First-principles data

Q: What does HSE06 give for rhombohedral PbCaAgLiBr6 (R3) (remark: doubtful: it includes the strain energy of another functional's geometry)?
A: The E_mix (ref. Li2CaPbBr6 and Ag2CaPbBr6, both R3) is 2.083 meV atom⁻¹.